| crystal | symmetry | functional | result |
|---|---|---|---|
| Sc4TaPN4 | Immm, no. 71 | r2SCAN | mean distance from P to its 6 nearest neighbours 2.443 Å |
| Y4As2PSb | Cmmm | r2SCAN | mean distance from P to its 6 nearest neighbours 2.855 Å |
| Ca2ZrSnP4 | P2/m | r2SCAN | mean distance from P to its 6 nearest neighbours 2.809 Å |
| Y4Hf2AsP5 | C2/m | r2SCAN | mean distance from P to its 6 nearest neighbours 2.754 Å; mean distance from As to its 6 nearest neighbours 2.834 Å |
| La2Ni4AsPN2 | Amm2, no. 38 | r2SCAN | mean distance from P to its 6 nearest neighbours 2.309 Å |
| Sc4TaP4N | Immm, no. 71 | r2SCAN | mean distance from P to its 6 nearest neighbours 2.592 Å |
| Sr6As2PAt3 | C2/m, no. 12 | r2SCAN | mean distance from P to its 6 nearest neighbours 3.044 Å; mean distance from As to its 6 nearest neighbours 3.093 Å |
| Ti2V6C4AsP3 | Cm, no. 8 | r2SCAN | mean distance from P to its 6 nearest neighbours 2.458 Å; mean distance from As to its 6 nearest neighbours 2.491 Å |